| crystal | space group | system | experimental value | functional | remark | result |
|---|---|---|---|---|---|---|
| Hf2Nb3Mo | Cmmm | - | - | SevenNet-0 (machine-learned potential) | - | formation energy 0.00 eV/atom |
| Sc₃Co₆ZnIn₂ | C2/m | - | - | DFT-r2SCAN | - | density of states within about 0.4 eV of the Fermi level 0.599 states/eV per atom |
| Ta₅Pb | Cmmm | - | - | DFT-HSE06 | - | lowest optical phonon at the zone centre (negative if imaginary) 65.39 cm⁻¹ |
| BaAu₅ | P6/mmm | - | - | DFT-PBEsol | - | formation energy -0.44 eV/atom |
| InGa₄Sb₂P₃ | Cm | - | - | DFT (LDA) | doubtful: it includes the strain energy of another functional's geometry | energy of mixing from InGa4Sb5 and InGa4P5 in the Imm2 structure 40.47 meV/atom |
| CdSnZn₂Te₄ | C2/m | - | - | DFT-r2SCAN | - | formation energy -0.29 eV/atom |
| rutile TiO₂ | - | - | highest zone-centre phonon = 826 cm⁻¹ (rutile, B2g, highest Raman-active mode) | r2SCAN+D3(BJ)-ATM | without LO-TO splitting | highest zone-center phonon 818 cm-1 |
| ZrNiSb | P6₃mc | - | - | r2SCAN+rVV10 | - | volume 18.1 Å³/atom |
| Ca₂CdSe₂F₂ | P-4m2 | - | - | DFT-r2SCAN | - | static dielectric constant 12.6 |
| Ag2HfBr5Cl | Cm | - | - | r2SCAN+rVV10 | doubtful | hole mass (harmonic mean over directions) 1.667 m_e |
| Zr₃Mn₃Co₃SiGe₂ | Imm2 | - | - | DFT-r2SCAN | - | volume 13.3 Å³/atom |
| CaCo2SiSn | I4mm | - | - | DFT-PBEsol | without LO-TO splitting | highest zone-center phonon 407 cm-1 |
| RbKCdS₂ | I-4m2 | - | - | evGW0@r2SCAN | - | calculated band gap 2.50 eV |
| rhombohedral Al₄C₃ | - | +2% (10-10) biaxial strain | - | PET-OMAD-S (machine-learned potential) | - | energy relative to the unstrained cell 9.223 meV/atom; mean in-plane stress, positive in tension 6.260 GPa |
| Hf₂VMoGa₂ | P-4m2 | - | - | HISS | - | density of states within about 0.4 eV of the Fermi level 0.534 states/eV per atom; energy of mixing from HfVGa and HfMoGa in the P4/nmm structure -25.99 meV/atom |
| Al₆GaSb₃As₄ | R3m | - | - | DFT-r2SCAN | - | hole mass (harmonic mean over directions) 0.268 m_e |